1. bare monoclinic ZrO2(001), surface O atom (bonded to 4 Zr; 2.0 Å below the surface's top heavy atom; one of 4 alike): HSE06 ΔSCF on r²SCAN+rVV10 geometries (remark: its lab check passed, but had no case like this; the surface is metastable, as it has a lower form) O 1s photoelectron peak position on a vacuum-referenced binding-energy scale calibrated with one experimental line 536.00 eV, O 1s binding energy shift relative to the substrate peak 0.32 eV
2. AlSb (space group F-43m), slip by 1/2[1-10] on (111), in the shuffle set, with 10×10²⁰ free electrons per cm³: LDA on r²SCAN geometries (remark: not checked against measurements) unstable stacking energy, atoms relaxed only perpendicular to the fault plane 603 mJ/m²
3. the aqueous equilibrium [TeCl3(OH)(H2O)] + Cl⁻ + H⁺ ⇌ [TeCl4(H2O)2]: r²SCAN-D4/SMD//B3LYP-D4 with no outer waters and a literature proton hydration energy (remark: not checked against measurements, and ωB97M-V/SMD's mean absolute error on binding constants is 8.1 log units) log Keq at 25 °C 0.9
4. freestanding (001)-oriented HfO2 thin film 6 cation layers thick, cut from the ferroelectric orthorhombic Pca2_1 phase, polar axis c, with 1 HF taken up on each face per 26 Å² cell, faces named by its polarization as cut: LDA on r²SCAN+rVV10 geometries (remark: not checked against measurements; the film left that phase as it relaxed, and what it became depends on the search) surface excess energy per unit area relative to the parent crystal and gaseous HF at 0 K, averaged over both sides 0.293 J/m², energy with respect to the bulk monoclinic (P21/c) phase and isolated HF at 0 K 128.4 meV per cation
5. electron-induced loss of a singly charged oxygen cation from gas-phase WO2I2 leaving neutral WOI2 and 2 free electrons: ωB97M-V//ωB97X-D3(BJ) (remark: not checked against measurements) thermochemical threshold at 0 K 20.53 eV
6. gas-phase reaction [GaFCl2]2 → 2 GaFCl2: r²SCAN-D4//PBE0-D3(BJ) dissociation enthalpy at 298 K 161.8 kJ mol⁻¹
7. diamond cubic Si (space group Fd-3m), substitutional iridium atom, charge +1: r²SCAN off-center displacement of Ir 0.00 Å
8. wurtzite GaN, nitrogen-vacancy-assisted migration of nitrogen-site arsenic, path: the lowest for long-range travel, charge +1: HSE (remark: a rival form or path lies close; not checked against measurements) lowest principal value of the migration dipole tensor, P_saddle − ⟨P_ground⟩ with the ground state averaged over its orientations (positive when it dilates the lattice) -2.5 eV, second-largest eigenvalue of the migration dipole tensor P_sad − ⟨Pgs⟩, ground state averaged over its orientations, positive sign for dilation 1.7 eV, maximum eigenvalue of the elastic dipole difference P_saddle − ⟨Pgs⟩, with ⟨ ⟩ the average over orientations (positive = expansive) 17.3 eV
9. gaseous ZnEt2(thf)⁻, doublet, in loosely held pieces, anion of: diethyl(tetrahydrofuran)zinc: ωB97X-D3(BJ) (remark: the ion is at best metastable) zero point energy (ZPE) 6.695 eV
10. breakdown of CCHO already adsorbed on ruthenium (0001) into HCO* and adsorbed C: harmonic transition-state theory on rev-vdW-DF2 (remark: this method missed its lab check on barriers) log10 kf(200 °C) in s⁻¹ 7.3, log10 kf(300 °C) in s⁻¹ 8.3, log10 kf(400 °C) in s⁻¹ 9.0, log10 of the reverse rate constant in s⁻¹ at 300 °C, per site at unit coverages 7.3
11. low-density a-InGaZnO4 model with ρ = 4.75 g·cm⁻³, O atom (bonded to 3 In at 2.03 to 2.13 Å), defect-free, quenched sample 2: r²SCAN (remark: such values missed their lab check; a learned potential made the glass) nuclear quadrupole coupling constant C_Q of ¹⁷O 5.89 MHz, quadrupole asymmetry parameter η 0.22
12. gas-phase dissociative ionization e⁻ + MoCpMe(CO) → MoCp(CO)⁺ + CH3 + 2 e⁻: r²SCAN-D4//ωB97X-D3(BJ) (remark: not checked against measurements; a ground state's spin is unsure) thermochemical threshold at 0 K 8.83 eV
13. pristine Mo(110), reaction [C6H17N2Si]* + HfCl4 → Cl* + [C6H17N2Si]HfCl3* at a full inhibitor layer of bis(dimethylamino)dimethylsilane (bound by SiMe2(NMe2)2 → SiC6H17N2* + ½ H2; 2.0 per nm²), 1.54 nm² cell: r²SCAN+rVV10 (remark: an unconfirmed saddle) Hf–N distance of the forming or breaking bond in the activated complex 2.19 Å, Hf–Cl distance of the forming or breaking bond in the activated complex 3.19 Å, Cl–Mo distance of the forming or breaking bond in the activated complex 2.63 Å
14. gaseous [VCl4]2: r²SCAN-D4//PBE0-D3(BJ) (remark: a ground state's spin is unsure) triplet energy relative to the singlet state -0.1 kJ mol⁻¹
15. O at an interstitial site in amorphous In-Ga-Zn oxide (In:Ga:Zn = 3:1:1 at. ratio), charge 0, as a peroxide ion, with O bonded to Ga at 1.95 Å, Zn at 2.14 Å, In at 2.30 Å, and O bonded to Zn at 2.09 Å, In at 2.26 Å, In at 2.43 Å: r²SCAN (remark: a learned potential made the glass) O–O bond distance 1.470 Å, highest defect-mode frequency in the harmonic, fixed-host approximation 875 cm^-1, mean q_Bader of that O -0.72 e
16. Cl⁻ formation from gaseous MoSCl3 by electron-induced ion-pair dissociation, leaving MoSCl2⁺: ωB97M-V//ωB97X-D3(BJ) (remark: not checked against measurements) thermochemical threshold at 0 K 8.52 eV
17. gaseous bis(pentamethylcyclopentadienyl)strontium (Sr(C5Me5)2), C atom (bonded to 3 C and Sr; one of 10 alike), isolated molecule: HSE06 ΔSCF on r²SCAN+rVV10 geometries (remark: its lab check passed, but lacked some of these elements) C 1s photoelectron peak position on a vacuum-referenced binding-energy scale calibrated with one experimental line 288.86 eV, ΔBE(C 1s) vs. gas-phase CH4 (reference C bonded to 4 H) -1.98 eV
18. Pt2Al3 (space group P-3m1), r2SCAN structure: LAK specific Sharvin conductance, (0001) plane 0.314 ×10¹⁵ S/m², specific Sharvin conductance, (10-10) plane 0.482 ×10¹⁵ S/m², specific Sharvin conductance, (11-20) plane 0.485 ×10¹⁵ S/m², specific Sharvin conductance, (10-11) plane 0.437 ×10¹⁵ S/m²
19. interstitial H in amorphous Ga-Zn-O with an Ga/Zn atomic ratio of 1/5, mean over sites, Fermi level at the conduction band minimum, against ½H2: HISS (remark: a learned potential made the glass; not checked against measurements; some of its traps are shallow in r2SCAN, and may ionise in a larger cell) formation energy of the defect in the -1 charge state 0.14 eV
20. amorphous SiBCN with 8% H (modelled as Si28B24N54C8H10), reaction Si-N + HF → Si-F + H-N of one molecule with one Si-N bond, at one 1.74 Å bond picked as typical, with the attacked Si bonded to 4 N, and the leaving N to 1 B and 2 Si at angles of 116° and 121° to the bond: PBE0-D3(BJ) on r²SCAN+rVV10 geometries (remark: barely checked against measurements; the glass is a bond-switching model; other bonds change too; this glass's gap and easiest reactions may be those of defects; probably about 0.2 eV too low, to judge by coupled cluster on molecules; the attacked bond doesn't fully break) energy of the transition state with respect to the separated reactants (free molecule and glass) 0.86 eV, transition-state energy above the molecule's lowest state beside the bond 0.71 eV
21. gaseous Co(SiH3)(CO)4, name: tetracarbonyl(silyl)cobalt: binary-encounter-Bethe (BEB) theory on Hartree-Fock orbitals with an ωB97M-V threshold (remark: not checked against measurements; its ionization threshold is unsure; Hartree-Fock's electronic state may differ from DFT's) maximum total ionisation cross section by electron impact 16.2 Å², electron impact energy at maximum σ_ion 96 eV
22. reaction 2 NH2* → NH3* + NH* on N/Ti-terminated TiN(100): rev-vdW-DF2 length of the breaking N-H bond in the transition state 1.29 Å, N–H distance in the transition state, forming bond 1.34 Å, modulus of the imaginary harmonic frequency of the transition structure on a rigid slab 1142 cm^-1, net charge on the adsorbate at the saddle point (Bader partitioning) -0.95 e, ΔE_ZPE‡ for the forward reaction -0.08 eV
23. Al2Y (space group Fd-3m), aluminum antisite on the yttrium site: PBEsol + dilute-defect thermodynamics (remark: not checked against measurements) effective defect formation energy E_f,eff from the local Arrhenius slope of concentration at 300 °C, stoichiometric compound 1.70 eV, apparent defect formation energy at 300 °C, 0.2 at.% excess Al 0.00 eV, apparent defect formation energy at 300 °C, 0.2 at.% excess Y 3.42 eV
24. reaction AlH(iPr-amd)* → Al(iPr-amd)* + H* on Al/Ni-terminated NiAl(110), iPr-amd: N,N'-diisopropylacetamidinate: rev-vdW-DF2 length of the breaking Al-H bond in the transition state 2.57 Å, modulus of the imaginary harmonic frequency of the transition structure on a rigid slab 259 cm^-1, net charge on the adsorbate at the saddle point (Bader partitioning) 0.61 e, ΔE_ZPE‡ for the forward reaction -0.05 eV
25. 4H-SiC(0001) slab with every top-layer silicon atom terminated by one OH group, reaction OH* + aniline → NHPh* + H2O, 0.98 nm² cell, gas at 10 Pa: transition-state theory on ωB97M-V//r²SCAN+rVV10 (remark: r2SCAN+rVV10 missed its lab check on sticking probabilities; a higher saddle may lie on the way; an unconfirmed saddle; on the hexagonally stacked one of this polytype's two terraces; with estimated vibrations) log10 of the net turnover frequency in s⁻¹ at 150 °C, neglecting competing reactions -34.3, log10 of the net turnover frequency in s⁻¹ at 250 °C, neglecting competing reactions -27.8, log10 of the net turnover frequency in s⁻¹ at 350 °C, neglecting competing reactions -23.4, log10 of the net turnover frequency in s⁻¹ at 450 °C, neglecting competing reactions -20.1
26. zinc-blende SZn, arsenic-on-sulfur substitution, in the growth that favours it most, with chemical potentials relative to the elements of -0.22 eV for As and -1.75 eV for S: r²SCAN with HSE06 band edges (remark: not checked against measurements) ΔEf(q = +2) with the Fermi energy at the VBM 0.90 eV, ΔEf(q = +1) with the Fermi energy at the VBM 0.79 eV, ΔEf(q = -1) with the Fermi energy at the VBM 2.50 eV, energy of defect formation with the Fermi level at the gap centre 0.81 eV
27. gaseous MoOClI, name: chloroiodooxomolybdenum: ωB97M-V//ωB97X-D3(BJ) E(anion, optimized) − E(anion, neutral geometry) -0.12 eV
28. HfSi (space group Pnma), randomly placed Hf atoms on Si sites, 6.2 per 100 lattice sites, or 12% of the Si sites: r²SCAN on PBEsol geometries g(EF), electronic density of states per atom at the Fermi level 0.45 states/(eV atom)
29. gas-phase oxidative addition Ir(EtCp) + HI → IrH(EtCp)I: ωB97M-V//ωB97X-D3(BJ) (remark: this method missed its lab check on activation energies; strong spin-orbit coupling is left out) ΔH‡(298 K) relative to separated reactants on the triplet surface -100.4 kJ mol⁻¹
30. monoclinic HfO2 of space group P21/c doped with Al (12.5% of cation sites) and Si (6.25% of cation sites), compensated by vacancies on 3.12% of O sites, stress-free, one quasi-random Hf26Al4Si2O62 cell: r²SCAN+rVV10 effective coordination of Al atoms 4.8, average bond length lav of Al 1.871 Å, effective coordination of Hf atoms 6.3, average bond length lav of Hf 2.103 Å, effective coordination of Si atoms 4.4, average bond length lav of Si 1.701 Å
31. bare (0001) surface of α-Al2O3, band of the Si-O stretch of O bonded to three Al and Si (mixed with the skeletal bend at Al bonded to six O; symmetric Al-O stretch of O bonded to three Al and Si; one mode per cell) at the reacting site after the step SiMe3(NMe2) → SiMe3* + NMe2*, 1.4 nm² cell: GGA-PBEsol (remark: the product may have lower forms) average length of the bonds undergoing the stretching vibration 1.792 Å
32. amorphous SiO2, reaction Si-O + H2O → Si-OH + H-O of one molecule with one Si-O bond, at one 1.65 Å bond picked for a low product, with the attacked Si bonded to 4 O, and the leaving O to 2 Si at an angle of 157° to the bond: rev-vdW-DF2 on r²SCAN+rVV10 geometries (remark: not checked against measurements; a learned potential made the glass) encounter complex energy relative to the infinitely separated molecule and glass 0.08 eV